Computed values

Q: What does HSE06+D3(BJ) give for CH7Ga3O (space group P-1) (external pressure of 1.5 GPa)?
A: The calculated electronic band gap is 3.4 eV.

Task: estimate the HSE06 hybrid DFT result for CdS (space group R3m) (-3% uniaxial strain along [1-100]).
Answer: calculated electronic band gap 2.1 eV
Experiment gives unstrained CdS (P63mc) a band gap of 2.5 eV (298 K).

Task: estimate the r2SCAN meta-GGA result for Zr3Rh2Pt (space group P4/mmm).
Answer: calculated electronic band gap 0.0 eV

Q: What does HSE06 hybrid DFT give for Cs2NaZnF6 (space group Fm-3m)?
A: The calculated electronic band gap is 0.0 eV.